Simulation summary

formula & symmetry & case & theory & remark & result \\
\hline
SiH$_{3}$(ads) on Mo(321) & - & - & rev-vdW-DF2 & this method missed its lab check & ΔE$_{form}$ (ref. SiH$_{4}$(g) and H$_{2}$(g)) -2.44 eV \\
amorphous oxide with a metal composition of In:Ga:Zn = 3:1:2 & - & In atom (bonded to 5 O; 2.77 Å from the defect) at interstitial H (charge +1; as a hydroxyl; nearest metals Zn at 2.5 Å, In at 2.5 Å, Zn at 2.7 Å, In at 2.8 Å and Ga at 3.5 Å) & HSE06 on r²SCAN geometries & such values missed their lab check, which had only other elements; a learned potential made the glass; includes a lasting rearrangement of the glass & ¹¹⁵In NMR quadrupolar coupling parameter C_Q -414 MHz \\
H-passivated Si(110) & - & reaction GeCl2(g) + H* → GeHCl2* (insertion in a surface bond) at a surface Si atom, surface cell area 1.25 nm² & transition-state theory on rev-vdW-DF2//r²SCAN+rVV10 & not checked against measurements & log10 k (s⁻¹) for barrier crossing from the adsorbed state, 800 °C 6.1; log10 k (s⁻¹) for barrier crossing from the adsorbed state, 1000 °C 7.1 \\
SiCl2 adsorbed on α-cristobalite SiO2(101) with 2.4 OSiMe3 and 2.4 OH per nm² & - & coverage 0.61 per nm², reacted: SiCH3Cl2 (with CH3 from the surface, on Si) & r²SCAN+rVV10 & not checked against measurements; one of several forms of this termination; other products may be lower & energy change on reactive adsorption of the gas-phase molecule (negative if exothermic) -2.04 eV \\
CuAl$_{2}$ (copper dialuminide) & I4/mcm, No. 140 & (1 1 1)-oriented surface, outer planes as cut: Al2/Al/Cu2/Al at depths of 0.0/0.6/0.8/1.0 Å, axes: 6.0 × 6.0 × 4.9 Å & r²SCAN+rVV10//rev-vdW-DF2 & not checked against measurements & electron work function 4.35 eV \\
Cu (copper) & Fm$\bar{3}$m, No. 225 & Ru solute atom at the (111) surface, vicinal (332) face without reconstruction, 11.7 Å terraces separated by close-packed B ledges (triangular microfacets), one ledge-attached Ru adatom per 7.6 Å of ledge & r²SCAN+rVV10 on rescaled PBEsol geometries & relaxed with another moment than this method's & Ru magnetic moment 2.1 μB \\
Ca-doped polar orthorhombic Hf$_{0.5}$Zr$_{0.5}$O$_{2}$ (Pca2₁) with Ca on 3.12% of cation sites and charge-compensating vacancies on 1.56% of O sites & - & coherent with the (001) plane of the polar phase at -1% biaxial strain, in its own most stable orientation, one SQS supercell (Zr$_{16}$Hf$_{15}$CaO$_{63}$) & DFT-LDA & not checked against measurements & energy above the polar Pca2_1 film 0.0 meV per formula unit \\
amorphous oxide with a metal composition of In:Ga:Zn = 2:1:1 & - & In atom (neighbours O at 2.05, 2.15, 2.20 and 2.20 Å; H at 1.80 Å; nearest metal In at 3.28 Å; 1.8 Å from the defect) at interstitial H (charge -1; as H on metal; nearest metals In at 1.8 Å, Ga at 2.4 Å, In at 2.6 Å, In at 3.2 Å and Zn at 3.4 Å) & r²SCAN ΔSCF & not checked against measurements; a learned potential made the glass; usually not the lowest form at this charge; includes a lasting rearrangement of the glass; without the cell's charged background, about 0.2 eV higher per unit of positive charge & In 3d core-level shift (CLS) from the mean In binding energy in the pristine film -0.32 eV \\